First-principles data

1. low-density amorphous structure of InGaZnO4 at 5.53 grams per cubic centimetre, Ga atom (bonded to 4 O; 3.02 Å from the defect) at an O vacancy (charge +2; the missing O was bonded to 2 In and 2 Ga; nearest metals In at 2.3 Å, Ga at 2.5 Å, In at 2.6 Å, Ga at 3.0 Å and Ga at 3.3 Å): HSE06 on r2SCAN geometries (remark: such values missed their lab check; a learned potential made the glass) ⁷¹Ga quadrupolar coupling constant C_Q 22.4 MHz
2. amorphous SiO2 with 4.1 OH per nm², C atom (in a molecule with no bond to the surface; bonded to 3 H and C) of intact adsorbed EtI, coverage 0.69 per nm²: PBEsol ΔSCF on r2SCAN+rVV10 geometries (remark: not checked against measurements; one small patch, and a learned potential made the glass; the surface is metastable, as it has a lower form) core-level C 1s binding-energy shift (relative to C bonded to 3 H and C in gaseous EtI) -0.93 eV